Calculated properties

DFT-PBEsol gives a neutral P vacancy in YbP (Fm-3m) (32-atom cell) a density of states N(E) averaged over approximately E$_{F}$ ± 0.4 eV of 5.520 states/eV per atom.
DFT-PBEsol gives neutral interstitial H in monoclinic Ge$_{9}$C (Cm) (30-atom cell, Ge-rich) a defect formation energy of -0.83 eV.